First-principles data

Crystal	Symmetry	Case	Theory	Remark	Substitution energy [eV]
In5GaSb6	P1	Pb substituting for In (site 2 of 3), 1 in 15	DFT-HSE06	doubtful: it includes the strain energy of another functional's geometry	0.96
BaPt2Zn2	I4/mmm	La substituting for Ba, 1 in 5	DFT-r2SCAN	-	-0.82
CrMn3S6	R-3	Pb substituting for Mn (site 2 of 2), 1 in 9	PET-OMat-S (machine-learned potential)	-	2.23
InTl2YBr6	R3, #146	Hg_In, 1 in 4	DFT-r2SCAN	doubtful: a missing or small moment may come from starting with too little spin, or none	1.45
VNi	Pnma	Nb substituting for V (10-fold site), 1 in 16	r2SCAN+SOC	doubtful: it includes the strain energy of another functional's geometry	0.09
PdS	P-3m1	P substituting for S, under +2% of biaxial strain in the (0001) plane, 1 in 18	PET-MAD-S 1.6 (machine-learned potential)	-	-0.41
Cu2ZnGeTe4	I-42m	Pt substituting for Ge, 1 in 4	PET-OMat-S (machine-learned potential)	-	0.44
SnSrBaO4	Cmcm, #63	La_Sr, 1 in 6	vdW-DF-C09	doubtful: it includes the strain energy of another functional's geometry	-0.18
Ga5Al2PAs6	I-4m2	Te substituting for As (site 2 of 3), 1 in 12	PBEsol+D3	doubtful: it includes the strain energy of another functional's geometry	1.01
ZnBeI4	C2, #5	Te_I, 1 in 24	rVV10	doubtful: it relaxed to a cell whose proportions differ from the given one's by over 8%	1.88
W3NbSi8	P4/mmm, #123	Sb_Si (site 4 of 4), 1 in 32	DFT-r2SCAN	-	1.66
Hf3Te2	I4/mmm, #139	Hf-site vanadium (10-fold site), 1 in 15	BEEF-vdW	-	0.65
Hf6Zr2Mn	P-62m	Ti substituting for Zr, 1 in 6	DFT-r2SCAN	-	-0.14
TaFeAs	Pnma	V substituting for Ta, 1 in 8	DFT-r2SCAN	-	0.14
ZnIr3	I4/mmm, #139	Cd_Zn, 1 in 8	DFT-r2SCAN	-	1.29
AlZnAg2Te4	I-4, #82	Sn_Al, 1 in 4	DFT-PBEsol	-	0.29
LiNiH3	Pm-3m	F substituting for H, 1 in 24	DFT-r2SCAN	-	-2.50
PtPd6Cu	P4/mmm	Ag substituting for Cu, 1 in 4	DFT-HSE06	doubtful: it includes the strain energy of another functional's geometry	0.36
In2Au2Ca	P-1, #2	Tl_In (5-fold site), 1 in 12	PET-OMat-S (machine-learned potential)	-	0.49
pyrochlore Ir2Lu2O7	-	N_O (next to 4 Lu), 1 in 28	MACE-MPA-0 (machine-learned potential)	-	4.82
GaZn2Ru4Ge	P4/mmm, #123	Si_Ge, 1 in 4	DFT-PBEsol	-	-0.83
Cr3Si-type AlMo3	-	Pd_Al, 1 in 8	r2SCAN+SOC	-	1.62
Hg4Cd2Se3Te3	Cm, #8	Li_Hg (next to 2 Se and 2 Te), 1 in 12	SevenNet-0 (machine-learned potential)	-	-1.34
half-Heusler ErNiSb	F-43m	Si substituting for Sb, 1 in 8	DFT-PBEsol	-	1.15